Formula & Space group & Method & Calculated band gap Eg [eV] \\
\hline
rhombohedral BeCd3S2Te2 & R3m, No. 160 & HSE06 & 1.01 \\